DFT results

1. a-Al$_2$O$_3$ with an areal fluorine density of 7.2×10¹⁴ cm⁻², ligand transfer F* + Hacac → acac* + HF, which hands acac to a top Al atom (originally bonded to 2 O and 2 F), 1.11 nm² surface cell: r2SCAN+rVV10 (remark: one patch of a glass that a learned potential made; the surface is metastable, as it has a lower form) O-Al separation at the saddle point (bond formed in the reaction) 2.10 Å, H-F separation at the saddle point (bond formed in the reaction) 1.13 Å, r(H-O) at the TS, bond broken 1.22 Å, r(F-Al) at the TS, bond broken 1.88 Å, lower limit of the imaginary vibrational frequency at the transition state 390 cm-1
2. α-AlF3(01-12) with one added AlF3 unit, ligand transfer F* + Sn(acac)2 → acac* + SnF(acac), which hands acac to the added Al atom (originally bonded to 5 F), 1.92 nm² cell: r2SCAN+rVV10 O-Al separation at the saddle point (bond formed in the reaction) 2.56 Å, Sn-F separation at the saddle point (bond formed in the reaction) 2.69 Å, Sn-O interatomic distance at the saddle point, shorter of two bonds the reaction breaks 2.24 Å, Sn-O distance at the transition state, a bond that the reaction breaks, longer of two 2.36 Å, r(F-Al) at the TS, bond broken 1.65 Å, lower limit of the imaginary vibrational frequency at the transition state 86 cm-1